| Compound | Symmetry | System | Functional | Computed minimum direct band gap [eV] |
|---|---|---|---|---|
| H4GeNCl3 | R3, No. 146 | under 1 GPa | vdW-DF2 | 2.315 |